When C₂₁H₁₉P (No. 1) is calculated with r2SCAN+rVV10, the average electron effective mass is 2.80 m₀.
When CsY(SeO₃)Cl₂ (No. 14) is calculated with r2SCAN+rVV10, the average electron effective mass is 5.60 m₀.
When Ca₃(SeO₄)(TeO₃)₂ (No. 4) is calculated with DFT (r2SCAN), the average electron effective mass is 2.20 m₀.
We ran r2SCAN+rVV10 on tetrachloroplumbane (No. 15) and found that its average electron effective mass is 1.00 m₀.
When Rb₂SnAsH (No. 11) is calculated with r2SCAN+rVV10, the average electron effective mass is 0.24 m₀.
When C7H12Cl3CuNO (P-1) is calculated with r2SCAN+rVV10, the average electron effective mass is 23.00 m₀.
We ran DFT (r2SCAN) on K₉Sm₃Si₁₂O₃₂F₂ (No. 2) and found that its average electron effective mass is 0.53 m₀.
When HgPu(PO4)2 (C2/m) is calculated with DFT (r2SCAN), the average electron effective mass is 7.60 m₀.